DFT results

When the reaction SiH3CH3(g) → SiH2CH3* + H* (dissociative adsorption) at the two atoms of one dimer (bare Ge and bare Ge) on Si(001)-(2×1):H surface, apart from the reacting sites (surface cell area 2.36 nm²) is calculated with HSE06-D3(BJ)//r2SCAN+rVV10 (remark: not checked against measurements), the precursor-state adsorption energy before reaction (negative = bound) is -0.56 eV and the energy of reaction, from isolated reactants to product is -1.99 eV. We ran HSE06-D3(BJ)//r2SCAN+rVV10 on the reaction Ge2H6(g) → Ge2H5* + H* (dissociative adsorption) at the two atoms of one dimer (bare Ge and bare Ge) on bare Ge(001)-2×1 surface (surface cell area 2.56 nm²) (remark: not checked against measurements) and found that its precursor-state adsorption energy before reaction (negative = bound) is -0.79 eV and its energy of reaction, from isolated reactants to product is -2.13 eV.